compound  space group  system  theory  result
InGaAs2  Cm  -  DFT (PBE)  mean atomic volume 27.1 Å^3/atom
potassium lithium telluride KLiTe  P4/nmm  (001) biaxial strain, ε = +1%  DFT (PBEsol)  lowest zone-centre optic mode frequency (negative when imaginary) 68.44 1/cm
hafnium zirconium nitride HfZr₅N₆  P-6m2  -  PET-OMat-S (machine-learned potential)  lowest zone-centre optic mode frequency (negative when imaginary) 69.41 1/cm
BaTeSe  Fmmm  -1% biaxial strain in the (010) plane  vdW-DF  calculated band gap 0.60 eV